Simulation summary

| Compound | Space group | Case | Functional | Remark | Result |
|---|---|---|---|---|---|
| (11-20)-oriented lanthanum scandate surface | P-6m2, hexagonal | 11.9 Å film | DFT-r2SCAN | - | electron affinity 3.8 eV |
| RuBiO4 | P21/c | (001) surface, 7.3 Å film | DFT-HSE06 | doubtful | electron affinity 5.2 eV |
| BaBiAgSSe2 | Cmcm | - | DFT-r2SCAN | - | mean electron mass 0.34 electron masses |
| BeMg5S3Te3 | Cm, monoclinic | - | DFT-r2SCAN | - | hole mass (harmonic mean over directions) 0.646 m_e; median energy of the optical transitions 6.207 eV |
| InCuCo | Cmcm, orthorhombic | Pt atom occupying a Co lattice site (Pt(Co)), 1 in 8 | HSE12s | - | density of states within about 0.4 eV of the Fermi level 0.261 states/eV per atom; spin polarisation near the Fermi level -0.57 %; net spin moment of the cell 1.967 μB; largest spin moment on one atom 2.037 μB |
| PtZrSe2Te2 | P3m1, trigonal | neutral vacant Zr site (Va(Zr)) (next to 3 Se and 3 Te), 36-atom cell, from the pure elements | N12 | doubtful: it includes the strain energy of another functional's geometry | defect formation energy 4.5 eV |
| Au3Na2KAsP | R3m, rhombohedral | - | SG4 | - | volume 23 Å³ per atom |
| (10-10)-oriented Al2W3Ti3 surface | R32, rhombohedral | 8.2 Å film | r2SCAN+SOC | - | density of states within about 0.2 eV of the Fermi level 0.875 states/eV per atom |
| SnZr2SiTe2 | P-4m2, tetragonal | Ta atom occupying a Zr lattice site (Ta(Zr)), 1 in 8 | SG4 | - | theoretical gap between filled and empty levels 0.000 eV |
| molybdenum mononitride | P63/mmc, hexagonal | neutral vacant Mo site (Va(Mo)) (site 1 of 2), 32-atom cell, N-rich | MS2 | doubtful: it includes the strain energy of another functional's geometry | defect formation energy 0.6 eV |
| (010)-oriented ordered InP0.5As0.5 surface | Pmc21, orthorhombic | 21.9 Å film | DFT-r2SCAN | - | surface energy 0.5 J/m² |
| Au6In2Sn | C2/m | (100) surface, 6.5 Å film | DFT-PBEsol | - | theoretical band gap 0.0 eV |